Calculated properties

* monoclinic HfO2 [P2_1/c], interstitial Co atom, net spin 2 μB at charge +1 and 1 μB at charge 0, in a metastable form at charge 0: DD-r²SCAN (remark: a lower electronic state was found; the host also self-traps holes; such values missed their lab check) vertical emission energy if radiative (hole capture at charge 0) 4.31 eV, vertical photoionization energy (hole release from charge +1) 6.53 eV